crystal & space group & system & functional & remark & result \\
\hline
Cs2TeCl3I3 & R3m & - & GGA-PBEsol & - & hole mass (harmonic mean over directions) 1.528 m_e \\
scandium tantalate & Cmmm, no. 65 & using the YTaO$_4$ cell parameters & GGA-PBE & - & hole mass (harmonic mean over directions) 2.544 m_e \\
BiCdO$_2$Cl & P2$_1$/m, no. 11 & +1% [001] uniaxial strain, lateral dimensions fixed & PBE+D3 & doubtful & hole mass (harmonic mean over directions) 1.500 m_e \\
SnGeSe4 & - & sheet, -2.4% biaxial strain in its plane & SCAN & doubtful: the gap is so narrow that the bands may be inverted & hole mass (harmonic mean over directions) 0.320 m_e \\
Zn$_2$CaP$_2$ & P-3m1, no. 164 & - & GLLB-SC & - & hole mass (harmonic mean over directions) 0.256 m_e \\
AlBN$_2$ & R3m, no. 160 & -2% (0001) biaxial strain & r²SCAN & doubtful & hole mass (harmonic mean over directions) 0.723 m_e \\
GeBi$_2$Sb$_2$S$_7$ & P3m1, no. 156 & - & LDA & - & hole mass (harmonic mean over directions) 0.400 m_e \\
Zr$_3$SrBa$_2$O$_9$ & Cmmm, no. 65 & - & GGA-PBE & doubtful & hole mass (harmonic mean over directions) 1.224 m_e \\
InLiCs$_2$Cl$_6$ & R-3m, no. 166 & -0.8% (0001) biaxial strain & GGA-PBEsol & - & hole mass (harmonic mean over directions) 1.524 m_e; energy relative to the unstrained cell 0.576 meV/atom; mean in-plane stress, positive in tension -0.344 GPa \\
Zr$_2$HfO$_6$ & C2, no. 5 & -1.2% uniaxial deformation along [100] & GGA-PBE & doubtful & hole mass (harmonic mean over directions) 2.480 m_e \\
CaNb2O6 & P42/mnm & - & PW91 & - & hole mass (harmonic mean over directions) 2.457 m_e \\
Ge$_3$SiO$_8$ & C2, no. 5 & ε$_{biax}$ = +2% in the (001) plane, all other strains zero & LDA & - & hole mass (harmonic mean over directions) 2.564 m_e; energy relative to the unstrained cell 0.751 meV/atom; mean in-plane stress, positive in tension 0.807 GPa \\
SrCaZr2O6 & Imm2 & - & LAK & doubtful & hole mass (harmonic mean over directions) 0.909 m_e \\
yttrium orthoaluminate & Imma, no. 74 & ε$_{biax}$ = +2% in the (001) plane, all other strains zero & LDA & - & hole mass (harmonic mean over directions) 1.058 m_e \\
ZrHfSr$_3$O$_7$ & I4mm, no. 107 & - & r²SCAN & - & hole mass (harmonic mean over directions) 1.408 m_e \\
Sc$_2$Ge$_2$Te$_5$ & P-3m1, no. 164 & - & GLLB-SC & - & hole mass (harmonic mean over directions) 0.557 m_e \\